With r2SCAN on HSE06 geometries, we obtain for boron on the gallium site neighboring hydrogen in an interstitial position in ZB gallium(III) arsenide (charge state 0, total spin 1/2, approximate point group C3v) a total net spin on arsenic atoms of 0.67 electrons, a total net spin on boron atoms of 0.12 electrons, a total net spin on gallium atoms of 0.10 electrons and a total net spin on hydrogen atoms of 0.12 electrons. With r2SCAN on HSE06 geometries, we obtain for arsenic on the germanium site neighboring an oxygen monovacancy in rutile germanium oxide (spin-1/2 center with charge 0, near-Cs symmetry) (remark: this charge is never the stable one) a total net spin on arsenic atoms of 0.08 electrons, a total net spin on germanium atoms of 0.45 electrons and a total net spin on oxygen atoms of 0.47 electrons.